Calculated properties

With r²SCAN+rVV10, we obtain for the (1 1 0) surface of RbKPdP2 (space group Cmcm) a surface formation energy of 0.36 J m⁻².
Calculations on MgIn2SnN4 (space group Pmn21) with r²SCAN+rVV10 yield an E_f of -0.35 eV/atom.
Calculations on Se2S (space group P21/c) (temperature: 900, bands: hse06, carriers: electrons, doping: 19) with r²SCAN's bands fitted to HSE06's (with spin-orbit coupling) yield a HSE06+SOC band gap of the bands used of 2.24 eV.
With r2SCAN, we obtain for Co3Ge7 (space group Im-3m) a volume per atom of 14.4 Å³/atom.
With r²SCAN, from the optical spectrum, we obtain for Mg6HgZn3 (space group P63mc) an intraband plasma frequency of 4.33 eV.
Calculations on chalcopyrite-type zinc tin phosphide with HSE06 yield an assured electron complexity factor (HSE06) of 0.9, an assured HSE06 electron DOS effective mass of 0.11 m_0, a smallest HSE06 direct gap between the first and second conduction bands near the band edge (up to 5 eV) of 0.25 eV and a HSE06 max(⟨me*⟩, ⟨mh*⟩) of 0.49 m_0.
With HSE06, we obtain for MgBeC (space group R3m) a calculated VBM–CBM gap of 0.89 eV.
With r2SCAN, we obtain for Al4Ge (space group R-3m) a bulk modulus B of 84 GPa.